DFT results

GeBi2Te4 (R-3m), -1% uniaxial strain along [0001] by rVV10 => calculated electronic band gap 0.46 eV; vs experimental value: unstrained GeBi2Te4 (R-3m): band gap = 0.2 eV (0 K)
Ca<sub>6</sub>Te<sub>2</sub>Se<sub>3</sub> (C2/m, #12) by PBEsol => calculated electronic band gap 0.18 eV